The reaction N-H* + SiBr4 → N-SiBr3* + HBr (first ligand exchange) on β-Si3N4(0001) with 6.0 NH2 and 6.0 NH per nm² (1.50 nm² cell) was studied in r2SCAN+rVV10, where its new Si-N bond length in the product equals 1.66 Å.